{"compound": "a Si dangling bond (backed by two Si and one O) with added OH near the interface of HfSiO4 on Si(001)", "system": "0.6 Å into the Si from interface 2, the lower (001) face of Si against HfSiO4", "method": "r2SCAN meta-GGA", "remark": "one site in one model; shallow levels aren't counted; a lower structure may be missing", "Fermi-level-independent charge state within the band gap of Si [e]": 0.00}
{"compound": "interstitial O near the interfaces of ZrO2 on an interfacial SiO2 layer on Si(001)", "system": "0.6 Å into the Si from interface 1, the upper (001) face of Si against SiO2, bonded to 2 Si at charge 0", "method": "HSE06 hybrid DFT", "remark": "one site in one model; shallow levels aren't counted; the defect moves or rebonds away from this site", "Fermi-level-independent charge state within the band gap of Si [e]": 0.00}
{"compound": "silicon dangling bond back-bonded to three O atoms with an F atom added, near the interface of SiO2 on silicon(111)", "system": "4.8 Å into the amorphous SiO2 from interface 2", "method": "HSE06 hybrid DFT", "remark": "one site in one model; shallow levels aren't counted; a lower structure may be missing", "Fermi-level-independent charge state within the band gap of Si [e]": 0.00}
{"compound": "V_O near the Si4O5N2/Si(001) interface", "system": "4.8 Å into the amorphous Si4O5N2 from interface 2, at a site bonded to 2 Si", "method": "r2SCAN meta-GGA", "remark": "one site in one model; shallow levels aren't counted", "Fermi-level-independent charge state within the band gap of Si [e]": 0.00}